Pt4Pd2Ge3 (Amm2) / r²SCAN (remark: doubtful: the cell and its end members may not have kept one structure) / enthalpy of mixing ΔH_mix from the P-62m end members Pt2Ge and Pd2Ge: -42.51 meV per atom
PtPd5Ge3 (Amm2) / GGA-PBEsol (remark: doubtful: it includes the strain energy of another functional's geometry) / enthalpy of mixing ΔH_mix from the P-62m end members Pt2Ge and Pd2Ge: -15.35 meV per atom